| crystal | symmetry | system | theory | remark | result | measured |
|---|---|---|---|---|---|---|
| rhombohedral YSb3Te6 | R3m, #160 | - | r2SCAN | - | compression modulus 23 GPa | - |
| triclinic HgK | P-1, #2 | - | r2SCAN | - | ρ 5.32 g/cm³; E_compound − E_competing phases -19 meV atom⁻¹; cohesive energy 0.92 eV atom⁻¹; DOS(E_F) 0.36 per eV per atom | density = 5.47 g/cm³ (HgK type, triclinic) |
| tetragonal TaTl3Se2S2 | P-421m, #113 | - | r2SCAN+rVV10, averaged at 300 K | - | avg. m_h* 1.21 mₑ | - |
| Ba16Hf3Ti12SiO48 | I4mm | - | HSE06 | - | atomic volume 13.1 Å³/atom | - |
| cubic Sn3Ca (211) | Pm-3m, #221 | - | r2SCAN | - | E_vac − E_F 3.65 eV | - |
| monoclinic ordered BeGeAs1.5P0.5 (210) | C2, #5 | - | r2SCAN | - | surface energy 1.02 J m⁻² | - |
| trigonal Hf3K2Se6 | P-31m, #162 | - | r2SCAN | - | atomic volume 27.3 Å³/atom | - |
| Nb4MoSb4 | I4/m | - | r2SCAN | - | atomic volume 21.2 Å³/atom | - |
| rhombohedral ordered Sc3In0.875Al0.125S6 | R3, #146 | - | r2SCAN | - | atomic volume 21.3 Å³/atom | - |
| monoclinic CdCa5O6 | C2/m, #12 | - | r2SCAN | - | ρ 4.16 g/cm³; E_compound − E_competing phases 0 meV atom⁻¹; cohesive energy 5.27 eV atom⁻¹ | - |
| Zr5Al3N | P63/mcm | - | HSE06 | - | computed energy gap 0.00 eV | - |
| Y2MgTe4 | Fd-3m | - | r2SCAN+rVV10 | - | modulus of elasticity in shear 15 GPa; Young's modulus of elasticity 39 GPa | - |
| Hf2Mn3Ir | P63/mmc | - | r2SCAN | - | compression modulus 130 GPa | - |
| monoclinic zirconium(IV) oxide | - | Pt_Zr defect | the study of a defect (r2SCAN, against HSE06's band edges) | - | ΔH_f of the defect at E_F = E_VBM + E_g/2 in its most favorable growth limit 1.60 eV | - |
| cubic dimagnesium plumbide | Fm-3m, #225 | - | r2SCAN | - | ρ 5.37 g/cm³; E_compound − E_competing phases -51 meV atom⁻¹; cohesive energy 2.25 eV atom⁻¹ | density = 5.1 g/cm³ (antifluorite) |
| cubic NiCo7Si16 | Fm-3m, #225 | B_i defect | r2SCAN | with one Co atom pushed out of its site | volume change on inserting one B atom 4.2 Å^3 | - |